{"compound": "subsurface interstitial O under the Si-terminated ZrSi2(021) surface", "system": "axes c < a < b, 1.6 O atoms/nm², most stable site 2.58 to 5.16 Å deep", "method": "rev-vdW-DF2", "maximum host-atom displacement [Å]": 0.62, "energy penalty for host lattice deformation [eV]": 1.11}
{"compound": "atomic Cl on the TiN(100) surface", "system": "Cl areal density 1.4 nm⁻², minimum-energy site", "method": "rev-vdW-DF2", "maximum host-atom displacement [Å]": 0.23, "energy penalty for host lattice deformation [eV]": 0.45}
{"compound": "transition-state structure for C diffusing into ScSi(010) (Sc termination)", "system": "axes c < a < b, 1.7 C atoms/nm², between its most stable site up to 2.15 Å deep and that 2.15 to 4.3 Å deep", "method": "rev-vdW-DF2", "maximum host-atom displacement [Å]": 1.23, "energy penalty for host lattice deformation [eV]": 1.26}
{"compound": "O/NiAl(100) (Al-terminated surface)", "system": "O areal density 1.5 nm⁻², minimum-energy site", "method": "rev-vdW-DF2", "maximum host-atom displacement [Å]": 0.19, "energy penalty for host lattice deformation [eV]": 0.14}
{"compound": "TS geometry for migration of atomic boron into Ru(10-10)", "system": "B coverage 1.4 atoms/nm², between the most stable surface site and the most stable subsurface site up to 2.15 Å deep", "method": "rev-vdW-DF2", "maximum host-atom displacement [Å]": 0.85, "energy penalty for host lattice deformation [eV]": 1.76}
{"compound": "H(ads) on the Mo (111) facet", "system": "H areal density 1.9 nm⁻², minimum-energy site", "method": "rev-vdW-DF2", "maximum host-atom displacement [Å]": 0.05, "energy penalty for host lattice deformation [eV]": 0.06}
{"compound": "interstitial Cl in the subsurface of Al/Ru-terminated RuAl(110)", "system": "1.3 Cl atoms/nm², lowest-energy site 2.15–4.3 Å below the surface", "method": "rev-vdW-DF2", "remark": "metastable, as a structure with a displaced host atom lies lower", "maximum host-atom displacement [Å]": 1.09, "energy penalty for host lattice deformation [eV]": 3.15}
{"compound": "subsurface interstitial F under the Si/Ti-terminated C54-TiSi2(131) surface", "system": "axes a < b < c, the most weakly bound atom of an adsorbed layer of 5.4 F atoms/nm² (4 per cell), with the others left on the surface, most stable site up to 2.15 Å deep", "method": "rev-vdW-DF2", "maximum displacement of a substrate atom due to all F atoms in the supercell [Å]": 1.21, "host-lattice strain energy per cell due to all F atoms [eV]": 2.22}